InSbTe₄ (C2/m) / r2SCAN, intrinsic part, bands filled at 300 K / spin Hall conductivity in r2SCAN with the spin along its own flow: 156 ħ/e S/cm / spin Hall conductivity in r2SCAN: 176 ħ/e S/cm
Mg₂IrAg (Fm-3m) / r2SCAN, intrinsic part, bands filled at 300 K / spin Hall conductivity in r2SCAN with the spin along its own flow: 0 ħ/e S/cm / spin Hall conductivity in r2SCAN: 998 ħ/e S/cm
Ta₂B (I4/mcm) / r2SCAN, intrinsic part, bands filled at 300 K / spin Hall conductivity in r2SCAN with the spin along its own flow: 16 ħ/e S/cm / spin Hall conductivity in r2SCAN: -839 ħ/e S/cm
Pa₂TlC (R-3m) / r2SCAN, intrinsic part, bands filled at 300 K / spin Hall conductivity in r2SCAN with the spin along its own flow: 348 ħ/e S/cm / spin Hall conductivity in r2SCAN: -57 ħ/e S/cm
Ta4NiAl (I422) / r2SCAN, intrinsic part, bands filled at 300 K / spin Hall conductivity in r2SCAN with the spin along its own flow: 154 ħ/e S/cm / spin Hall conductivity in r2SCAN: -159 ħ/e S/cm
Ba₄Pt₁₁In (R3m) / r2SCAN, intrinsic part, bands filled at 300 K / spin Hall conductivity in r2SCAN with the spin along its own flow: 446 ħ/e S/cm / spin Hall conductivity in r2SCAN: 223 ħ/e S/cm
Pa₂ReC₂ (I4/mmm) / r2SCAN, intrinsic part, bands filled at 300 K (remark: without its moments) / spin Hall conductivity in r2SCAN with the spin along its own flow: 36 ħ/e S/cm / spin Hall conductivity in r2SCAN: 365 ħ/e S/cm
InBi₃ (Pm-3m) / r2SCAN, intrinsic part, bands filled at 300 K / spin Hall conductivity in r2SCAN with the spin along its own flow: 0 ħ/e S/cm / spin Hall conductivity in r2SCAN: 967 ħ/e S/cm
HfSiTe (P4/nmm) / r2SCAN, intrinsic part, bands filled at 300 K / spin Hall conductivity in r2SCAN with the spin along its own flow: 10 ħ/e S/cm / spin Hall conductivity in r2SCAN: -234 ħ/e S/cm
HfGeTe (P4/nmm) / r2SCAN, intrinsic part, bands filled at 300 K / spin Hall conductivity in r2SCAN with the spin along its own flow: 176 ħ/e S/cm / spin Hall conductivity in r2SCAN: -247 ħ/e S/cm
Cu₇Ni₂Te₁₂ (P-31m) / r2SCAN, intrinsic part, bands filled at 300 K (remark: two meshes differ by 15) / spin Hall conductivity in r2SCAN with the spin along its own flow: 26 ħ/e S/cm
PaHf (P4/mmm) / r2SCAN, intrinsic part, bands filled at 300 K / spin Hall conductivity in r2SCAN with the spin along its own flow: 236 ħ/e S/cm / spin Hall conductivity in r2SCAN: -1 ħ/e S/cm
Ti₁₀Ta₅C₁₂ (P31m) / r2SCAN, intrinsic part, bands filled at 300 K (remark: two meshes differ by 59) / spin Hall conductivity in r2SCAN with the spin along its own flow: 50 ħ/e S/cm
PoTe (Cmcm) / r2SCAN, intrinsic part, bands filled at 300 K (remark: two meshes differ by 35) / spin Hall conductivity in r2SCAN with the spin along its own flow: 51 ħ/e S/cm
D024 ZrPt₃ / r2SCAN, intrinsic part, bands filled at 300 K (remark: two meshes differ by 12) / spin Hall conductivity in r2SCAN with the spin along its own flow: 24 ħ/e S/cm
Pt₃Ge₂ (Pnma) / r2SCAN, intrinsic part, bands filled at 300 K / spin Hall conductivity in r2SCAN with the spin along its own flow: 165 ħ/e S/cm / spin Hall conductivity in r2SCAN: 366 ħ/e S/cm